Computed values

| formula | space group | method | result | lab value |
|---|---|---|---|---|
| monoclinic NiMgGe2O6 | C2/c | r2SCAN+U | density ρ 4.98 g/cm3; decomposition energy ΔEd (compound minus competing phases) 13 meV per atom | - |
| monoclinic silver zinc gallium telluride (AgZnGaTe3) | Cm | r²SCAN | density ρ 5.77 g/cm3; decomposition energy ΔEd (compound minus competing phases) 17 meV per atom; atomization energy per atom 2.73 eV/atom | - |
| Co3RuGa4 | Pmmm | r²SCAN | density ρ 9.46 g/cm3; decomposition energy ΔEd (compound minus competing phases) 28 meV per atom; atomization energy per atom 4.21 eV/atom; DOS(EF) 0.25 per eV per atom | - |
| monoclinic lithium dichromate | C2/c | r²SCAN | density ρ 2.68 g/cm3; decomposition energy ΔEd (compound minus competing phases) -7 meV per atom; atomization energy per atom 4.71 eV/atom | - |
| K2PbIn2O6 | Cmcm | r²SCAN | density ρ 5.74 g/cm3; decomposition energy ΔEd (compound minus competing phases) -10 meV per atom; atomization energy per atom 4.02 eV/atom | - |
| GaMn2C MAX phase | P6_3/mmc | r²SCAN | density ρ 7.04 g/cm3; decomposition energy ΔEd (compound minus competing phases) -12 meV per atom; atomization energy per atom 4.39 eV/atom; DOS(EF) 0.39 per eV per atom | density = 6.96 g/cm³ (theoretical density from lattice parameters) |
| orthorhombic Nb-Cr-Al compound NbCrAl | Amm2 | r²SCAN | density ρ 6.34 g/cm3; decomposition energy ΔEd (compound minus competing phases) 111 meV per atom; atomization energy per atom 4.66 eV/atom; DOS(EF) 0.53 per eV per atom | - |
| monoclinic Hf-Co-Ni compound Hf2Co2Ni5 | C2/m | r²SCAN | density ρ 11.28 g/cm3; decomposition energy ΔEd (compound minus competing phases) 43 meV per atom; atomization energy per atom 5.41 eV/atom; DOS(EF) 0.64 per eV per atom | - |
| orthorhombic calcium palladium phosphide (Ca3Pd4P4) | Immm | r²SCAN | density ρ 5.82 g/cm3; decomposition energy ΔEd (compound minus competing phases) 75 meV per atom; atomization energy per atom 4.27 eV/atom; DOS(EF) 0.44 per eV per atom | - |
| tetragonal lithium strontium chloride (Li2SrCl4) | I-4 | r²SCAN | density ρ 2.49 g/cm3; decomposition energy ΔEd (compound minus competing phases) 65 meV per atom; atomization energy per atom 3.79 eV/atom | - |
| rhombohedral Ca3InB3O9 | R-3 | r²SCAN | density ρ 3.67 g/cm3; decomposition energy ΔEd (compound minus competing phases) 26 meV per atom; atomization energy per atom 6.15 eV/atom | - |
| rhombohedral tin vanadium oxide (SnV6O12) | R-3 | r2SCAN+U | density ρ 5.36 g/cm3; decomposition energy ΔEd (compound minus competing phases) 61 meV per atom; DOS(EF) 0.25 per eV per atom | - |
| GeSb4Se4 | P-3m1 | optB86b-vdW | density ρ 5.98 g/cm3; decomposition energy ΔEd (compound minus competing phases) 10 meV per atom; DOS(EF) 0.02 per eV per atom | - |
| tetragonal Ca2SbH | P4/nmm | r²SCAN | density ρ 3.69 g/cm3; decomposition energy ΔEd (compound minus competing phases) 20 meV per atom; atomization energy per atom 3.32 eV/atom | - |
| tetragonal lanthanum iridium germanide (LaIr2Ge2) | P4/nmm | r²SCAN | density ρ 11.87 g/cm3; decomposition energy ΔEd (compound minus competing phases) -62 meV per atom; atomization energy per atom 6.06 eV/atom; DOS(EF) 0.52 per eV per atom | - |
| tetragonal gallium vanadium oxide (GaV2O4) | I4_1/amd | r2SCAN+U | density ρ 5.32 g/cm3; decomposition energy ΔEd (compound minus competing phases) -44 meV per atom; DOS(EF) 0.13 per eV per atom | - |